Cs<sub>2</sub>AuBrF<sub>8</sub> in Immm, no. 71 by r²SCAN => electron density of states mass 33 m_e, effective density of conduction states at 300 K 4.7e+21 per cm³, distance to the next conduction band 1.24 eV, hole mass 9.6 m_e, hole density of states mass 11 m_e, effective density of valence states at 300 K 8.9e+20 per cm³
NaMgCrCl<sub>6</sub> in P-31c, no. 163 by r2SCAN+U => electron density of states mass 15 m_e, effective density of conduction states at 300 K 1.5e+21 per cm³, distance to the next conduction band of its spin 0.00 eV, distance to the conduction bottom of the other spin 1.29 eV, hole mass 5.9 m_e, hole density of states mass 7.7 m_e